Simulation summary

Task: estimate the optB88-vdW result for GePb4C5 [R3m, #160].
Answer: volume 17.6 Å³ per atom